| Formula | System | Theory | Remark | Result |
|---|---|---|---|---|
| methylated amorphous SiO2 (a model of SiOCH), with 2.8 Si-CH3 and 1.4 OH per nm², carrying the product of O-H* + Ru(PhEt)(Et-chd) → O-Ru(PhEt)(Et-chd·H)* | reaction Ru(PhEt)(Et-chd·H)* + H2 → Ru(Et-chd·H)(H2)* + PhEt (with further changes of bonds), 1.45 nm² cell, gas at 10 Pa | transition-state theory on HSE06-D3(BJ)//r2SCAN+rVV10 | not checked against measurements; a lower path may exist; a structure isn't fully relaxed; an unconfirmed saddle; one patch of a glass that a learned potential made; the saddle may be that of another motion; the slab may have a lower form; with estimated vibrations | Arrhenius activation energy of the reaction from the adsorbed state at 250 °C 1.06 eV; common logarithm of the forward reaction rate coefficient (per second, from the adsorbed state) at 250 °C -0.5; log10 of the reaction probability per surface collision at 250 °C -12.4 |
| a-Si3N4 with 4.3 NH2/nm² and 4.3 NH/nm² | reaction NH2* + PhCOOH → C7H5O2* + NH3 (PhCOOH = benzoic acid), at a gas pressure of 10 Pa, in a 1.16 nm² simulation cell | transition-state theory on HSE06-D3(BJ)//r2SCAN+rVV10 | r2SCAN+rVV10 missed its lab check on sticking probabilities; its edge-sharing tetrahedra may be unusually reactive; one patch of a glass that a learned potential made; the slab has a lower form | Arrhenius activation energy of the reaction from the adsorbed state at 250 °C 1.00 eV; common logarithm of the forward reaction rate coefficient (per second, from the adsorbed state) at 250 °C 3.1; log10 of the reverse rate constant in s⁻¹ at 250 °C 4.0; log10 of the reaction probability per surface collision at 250 °C -3.7 |